Calculations on Ba2HfZrF12 (C222) (+1.5% biaxial strain in the (100) plane, other dimensions held) with hybrid DFT (HSE06) yield a calculated minimum vertical band gap of 8.751 eV and a mean in-plane normal stress in the tension-positive convention of 2.708 GPa.